Formula & Symmetry & Method & Remark & Result \\
\hline
Ti2V2Ni & I4/mmm & r²SCAN & With all its spins parallel, the crystal lies 1.8 meV per spin above this order in r2SCAN, which is far less than in the model. So its spins don't follow the model, and none of these values can be relied on & ⟨μ$_{spin}$(V)⟩ including induced moments 0.75 μB \\
Na$_5$CuO$_2$(OH)$_2$ & Pnma, No. 62 & r²SCAN+SOC & - & r2SCAN E$_g$ w/ SOC 1.97 eV \\
Ga$_2$GeO$_5$ & Pnnm, No. 58 & r²SCAN & - & elastic modulus c$_{11}$ 168 GPa; elastic modulus c$_{12}$ 83.9 GPa; elastic modulus c$_{13}$ 96.3 GPa; elastic modulus c$_{22}$ 211 GPa; elastic modulus c$_{23}$ 98.4 GPa; elastic modulus c$_{33}$ 289 GPa \\
La3TiO6 & Cmc21 & r²SCAN+U & - & principal component of the electric field gradient at the titanium site -4.89 ×10²¹ V/m²; η$_Q$(Ti) 0.73; abs(C$_Q$) for Ti 29.2 MHz; frequency of the uppermost Ti NQR line 5.90 MHz \\
Am$_2$Ti$_3$O$_8$ & C2/m, No. 12 & r²SCAN+U & - & mean Am Bader volume 20.1 Å³; mean Ti Bader volume 7.2 Å³; mean O Bader volume 13.5 Å³ \\
LaRuIn5 & P4/mmm & r²SCAN & - & average Bader charge of La 1.25 e; average Bader charge of Ru -0.90 e; average Bader charge of In -0.07 e \\
K$_3$ReO$_5$ & P3$_1$21, No. 152 & r²SCAN & - & calculated band gap 3.2 eV \\
InNb3(PO4)6 & R3 & r²SCAN & - & energy offset between the first and second valence bands 0.00 eV \\